{"formula": "Cu4Hg2Si2Te5S3", "sg": "P1, No. 1", "xc": "r2SCAN", "ΔE_mix vs. Pmn21 Cu2HgSiS4 and Pmn21 Cu2HgSiTe4 [meV atom⁻¹]": 33.49}